DFT results

Pb₃Si₃N₈ in Pm, monoclinic
functional: DFT (PBE)
remark: doubtful: it includes the strain energy of another functional's geometry
E_form: 0.19 eV per atom

SbGe₂BiSe₅ in P3m1, trigonal
functional: rev-vdW-DF2
unit-cell parameter a: 4.011 Å
unit cell dimension c: 16.75 Å
D_calc: 6.197 g/cm^3
avg. NN distance rNN: 2.772 Å

B₅AlN₆ in R3, rhombohedral, +2% axial strain in the [0001] direction
functional: PET-MAD-S 1.6 (machine-learned potential)
E_strain: 5.356 meV per atom
stress along the uniaxial loading direction (positive for tension): 12.84 GPa

CuMnTe₂ in P3̄m1, trigonal, fixed MnFeTe₂ cell
functional: RPBE
total magnetic moment per atom: 1.02 μ_B/atom

MoW₂NbSe₈ in P3m1, trigonal, (0001) plane strained biaxially by -2.4%
functional: PBE+D3(BJ)
E_strain: 16.91 meV per atom
mean in-plane stress (negative in compression): -5.665 GPa

Cu₂CaO₂ in I4₁/amd, tetragonal, under uniaxial strain of +1.6% in the [110] direction, other dimensions fixed
functional: DFT-LDA
computed minimum direct band gap: 1.289 eV

TiWS₄ in Imma, orthorhombic, under 5 GPa pressure
functional: r2SCAN+SOC
remark: doubtful: the average over energy may be far from the value at the Fermi level itself, and can even change the other way
electronic density of states near the Fermi level (within about 0.4 eV): 0.447 states/eV per atom

Ru2PtNi2Si10 in R3m
functional: PET-OMat-S (machine-learned potential)
E_form: -0.36 eV per atom

ZrMoTi2Si4 in Pmmm
functional: DFT (PBE)
E_form: -0.42 eV per atom

Mo₃WSe₂Te₆ in P3m1, trigonal, (0001) plane strained biaxially by -2.4%
functional: rVV10
harmonic mean of the directional hole effective masses: 0.804 m0
E_strain: 13.96 meV per atom
mean in-plane stress (negative in compression): -3.877 GPa

ordered Sn₀.₅Si₀.₅O₂ in Cmmm, orthorhombic, (010) plane strained biaxially by +1%
functional: hybrid DFT (HSE06)
computed band-gap energy: 3.42 eV

C, sheet, +3% uniaxial strain along a shortest lattice vector
functional: GFN1-xTB (tight binding)
remark: without LO-TO splitting
highest optical phonon frequency at Γ: 1453 cm-1

ScGe2SbS5 in P3m1
functional: DFT-LDA
me*: 0.76 m0

ZrSnSe4, sheet
functional: hybrid DFT (HSE06)
E_vac − E_VBM: 6.33 eV

Ir₂Si₃ in P3̄m1, trigonal
functional: PW91
remark: doubtful: it includes the strain energy of another functional's geometry
E_form: -0.43 eV per atom

Cu₂AgN in P4/mmm, tetragonal
functional: PET-OMat-S (machine-learned potential)
remark: without LO-TO splitting
highest optical phonon frequency at Γ: 666 cm-1